{"compound": "the gas-phase protolysis Ru(EtCp)2 + N2H4 → Ru(NH2NH)(EtCp) + EtCpH", "system": "EtCpH: 1-ethylcyclopentadiene", "method": "PW6B95-D3(BJ)//ωB97X-D3(BJ)", "remark": "the same calculation in ωB97M-V missed its lab check on activation energies; the saddle lies below the separated products; part of the path wasn't followed, so the barrier may be higher", "activation enthalpy at 298 K (from separated reactants, singlet path) [kJ/mol]": 201.3}
{"compound": "gas-phase reaction cyclo[C(CH3)(SiH3)CHCHCHCH] → cyclo[CH(CH3)CHCHCHCH] + SiH2", "method": "RPBE//ωB97M-V", "remark": "the same calculation in ωB97M-V missed its lab check on main-group barriers", "activation enthalpy at 298 K (one step) [kJ/mol]": 239.4}
{"compound": "the gas-phase reaction SbH2(NCO) → SbH + HNCO", "method": "CCSD(T)//PBE0-D3(BJ)", "remark": "not checked against measurements; the products need a change of spin", "activation enthalpy at 298 K (one step) [kJ/mol]": 200.9}
{"compound": "gas-phase reaction Al(CH3)ClF → AlF + CH3Cl", "method": "r2SCAN+rVV10//PBE0-D3(BJ)", "remark": "the same calculation in ωB97M-V missed its lab check on main-group barriers; a bond opens before this saddle, over an unknown barrier", "activation enthalpy at 298 K (one step) [kJ/mol]": 413.9}
{"compound": "gas-phase reaction SnCl3(O2CH) → SnHCl3 + CO2", "method": "CCSD(T)//PBE0-D3(BJ)", "remark": "not checked against measurements", "activation enthalpy at 298 K (one step) [kJ/mol]": 179.3}
{"compound": "gas-phase reaction Al(Me-amd)(CH3)2 → Al(CH3)3 + CH3NCNCH3", "system": "Me-amd: N,N'-dimethylacetamidinate", "method": "ωB97M(2)//PBE0-D3(BJ)", "remark": "the same calculation in ωB97M-V missed its lab check on main-group barriers; the saddle lies below the separated products; a bond opens before this saddle, over an unknown barrier", "activation enthalpy at 298 K (one step) [kJ/mol]": 255.4}
{"compound": "ligand redistribution SiHCl3(g) + SiH2Cl2(g) → SiCl4(g) + SiH3Cl(g)", "method": "PBE0-D3(BJ)//ωB97X-D3(BJ)", "remark": "not checked against measurements", "activation enthalpy at 298 K (from separated reactants, singlet path) [kJ/mol]": 170.1}
{"compound": "gas-phase reaction Se(NEt2)2 → Se(NHEt)(NEt2) + C2H4", "method": "ωB97M-V//PBE0-D3(BJ)", "remark": "not checked against measurements", "activation enthalpy at 298 K (one step) [kJ/mol]": 271.9, "Gibbs energy of activation at 298 K and 1 bar (one step) [kJ/mol]": 272, "Gibbs energy of activation at 500 K and 1 bar (one step) [kJ/mol]": 272, "Gibbs energy of activation at 700 K and 1 bar (one step) [kJ/mol]": 271}
{"compound": "gas-phase proton-transfer reaction SiCl4 + CH3OH → SiCl3OCH3 + HCl", "method": "CCSD(T)//ωB97X-D3(BJ)", "remark": "the same calculation in ωB97M-V missed its lab check on activation energies", "activation enthalpy at 298 K (from separated reactants, singlet path) [kJ/mol]": 71.2}
{"compound": "exchange of ligands between MoOCl4(g) and SiH3N(CH3)2(g) producing MoO(N(CH3)2)Cl3(g) and SiH3Cl(g)", "method": "r2SCAN-D4//ωB97X-D3(BJ)", "remark": "not checked against measurements", "activation enthalpy at 298 K (from separated reactants, singlet path) [kJ/mol]": 19.8}
{"compound": "gas-phase reaction BiH2(NHtBu) → BiH2(NH2) + Me2C=CH2", "method": "ωB97M-V//PBE0-D3(BJ)", "remark": "not checked against measurements", "activation enthalpy at 298 K (one step) [kJ/mol]": 262.0, "Gibbs energy of activation at 298 K and 1 bar (one step) [kJ/mol]": 260, "Gibbs energy of activation at 500 K and 1 bar (one step) [kJ/mol]": 260, "Gibbs energy of activation at 700 K and 1 bar (one step) [kJ/mol]": 260}
{"compound": "gas-phase addition pathway from MoO2F2 + H2O to MoO(OH)2F2", "method": "PBE0-D3(BJ)//ωB97X-D3(BJ)", "remark": "not checked against measurements", "activation enthalpy at 298 K (from separated reactants, singlet path) [kJ/mol]": 51.5}
{"compound": "gas-phase reaction TiCl4 + H2O → TiCl3(OH) + HCl", "method": "CCSD(T)//PBE0-D3(BJ)", "remark": "not checked against measurements; the barrier from the reactants' complex may be much higher", "activation enthalpy at 298 K (one step, from separated reactants) [kJ/mol]": 44.6}
{"compound": "gas-phase reaction Ti(OiPr)4 + H2O → Ti(OH)(OiPr)3 + iPrOH", "method": "r2SCAN-D4//PBE0-D3(BJ)", "remark": "not checked against measurements; the saddle lies below the separated products; the barrier from the reactants' complex may be much higher", "activation enthalpy at 298 K (one step, from separated reactants) [kJ/mol]": 3.8}
{"compound": "the gas-phase addition MoO2F2 + CH3OH → MoO(CH3O)(OH)F2", "method": "PBE0-D3(BJ)//ωB97X-D3(BJ)", "remark": "not checked against measurements", "activation enthalpy at 298 K (from separated reactants, singlet path) [kJ/mol]": 38.1}
{"compound": "reaction of SiF4 with SiH4 to form SiH3SiF3 and HF in the gas phase", "method": "r2SCAN-D4//ωB97X-D3(BJ)", "remark": "not checked against measurements", "activation enthalpy at 298 K (from separated reactants, singlet path) [kJ/mol]": 267.4}
{"compound": "gas-phase reaction HfCpCl3 + Si(OH)(NH2)3 → Hf(OSi(NH2)3)CpCl2 + HCl", "system": "second reactant: a molecular model of a silanol on nitride; surface modeled: silicon nitride", "method": "PBE0-D3(BJ)//ωB97X-D3(BJ)", "remark": "not checked against measurements; the saddle lies below the separated products; another of the model's groups binds in the highest saddle, which may lie too low", "activation enthalpy at 298 K (from separated reactants, singlet path) [kJ/mol]": -32.8}
{"compound": "gas-phase reaction TaMe5 + H2O → TaMe4(OH) + CH4", "method": "CCSD(T)//PBE0-D3(BJ)", "remark": "not checked against measurements; the barrier from the reactants' complex may be much higher", "activation enthalpy at 298 K (one step, from separated reactants) [kJ/mol]": 8.1}
{"compound": "gas-phase reaction GeCl3(OEt) → GeCl3(OH) + C2H4", "method": "CCSD(T)//PBE0-D3(BJ)", "remark": "not checked against measurements", "activation enthalpy at 298 K (one step) [kJ/mol]": 248.5}
{"compound": "gas-phase reaction Ge(hmds)2 + NH3 → Ge(NH2)(hmds) + SiMe3(NHSiMe3)", "system": "hmds: bis(trimethylsilyl)amido", "method": "r2SCAN-D4//PBE0-D3(BJ)", "remark": "not checked against measurements; the barrier from the reactants' complex may be much higher", "activation enthalpy at 298 K (one step, from separated reactants) [kJ/mol]": 15.7}
{"compound": "gas-phase reaction CH3CH(CH3)OH → CH3CHCH2 + H2O", "method": "PBE0-D3(BJ)", "remark": "the same calculation in ωB97M-V missed its lab check on main-group barriers", "activation enthalpy at 298 K (one step) [kJ/mol]": 260.1, "activation entropy at 298 K and 1 bar (one step) [J/(mol K)]": 1}
{"compound": "gas-phase reaction Ti(N(CH3)2)2Cl2 → Ti(CH3NCH2)Cl2 + HN(CH3)2", "method": "r2SCAN-D4//PBE0-D3(BJ)", "remark": "the same calculation in ωB97M-V missed its lab check on main-group barriers; the saddle lies below the separated products", "activation enthalpy at 298 K (one step) [kJ/mol]": 152.7}
{"compound": "gas-phase reaction Mo(MeCp)(CO)2(NO) + Si(OH)(NH2)3 → Mo(OSi(NH2)3)(CO)2(NO) + MeCpH", "system": "second reactant: a molecular model of a silanol on nitride; surface modeled: silicon nitride; MeCpH: 1-methylcyclopentadiene", "method": "ωB97M-V//ωB97X-D3(BJ)", "remark": "not checked against measurements; the saddle lies below the separated products; another of the model's groups binds in the highest saddle, which may lie too low; part of the path wasn't followed, so the barrier may be higher", "activation enthalpy at 298 K (from separated reactants, singlet path) [kJ/mol]": 67.2}
{"compound": "the gas-phase ligand exchange Pt(CH3)2(cod) + SiH2Cl2 → Pt(CH3)(cod)Cl + SiH2ClCH3", "system": "cod: 1,5-cyclooctadiene", "method": "PBE0-D3(BJ)//ωB97X-D3(BJ)", "remark": "not checked against measurements; part of the path wasn't followed, so the barrier may be higher", "activation enthalpy at 298 K (from separated reactants, singlet path) [kJ/mol]": 106.6}